Er2Al3Si2 (C2/m) by r²SCAN -> bulk elastic modulus 97 GPa
ScCrRh6C (F-43m) by PBE -> heat of formation -0.33 eV atom⁻¹
TiVZnGa (F-43m) by r²SCAN -> volume 15.3 Å^3/atom
silver thioantimonite (Cc) by r2SCAN+rVV10 -> heat of formation -0.15 eV atom⁻¹ [experimental value: Ag3SbS3 (R3c): formation enthalpy -141 kJ/mol (298 K, EMF)]